Simulation summary

niccolite (nickel arsenide), ε_biax = +0.75% in the (0001) plane; DFT (r2SCAN); DOS within ~0.2 eV of EF 0.514 states/eV per atom; mean Fermi speed 5.839 10⁵ m/s; strain energy per atom 1.308 meV atom⁻¹; average of the two in-plane principal stresses (tension taken as positive) 1.988 GPa
Y3NiZn2Al3 in P-62m; WC; DOS within ~0.2 eV of EF 0.696 states/eV per atom
CoNi5Cu4 in P4/mmm; DFT (LDA); DOS within ~0.2 eV of EF 1.092 states/eV per atom; maximum site-projected spin moment 1.624 μ_B
MnP-type molybdenum monoarsenide, ε_biax = -2% in the (001) plane; DFT-PBEsol; DOS within ~0.2 eV of EF 0.589 states/eV per atom; strain energy per atom 11.21 meV atom⁻¹; average of the two in-plane principal stresses (tension taken as positive) -5.740 GPa